First-principles data

formula; case; functional; remark; calculated supercell bandgap at the Γ point prior to insertion of the molecule [eV]
a-Zr2Al2O7; reaction Zr-O + HCl → Zr-Cl + H-O of one molecule with one Zr-O bond, at one 2.17 Å bond picked as typical, with the attacked Zr bonded to 8 O, and the leaving O to 1 Al and 2 Zr at angles of 97° and 112° to the bond; r2SCAN+rVV10; a learned potential made the glass; 4.17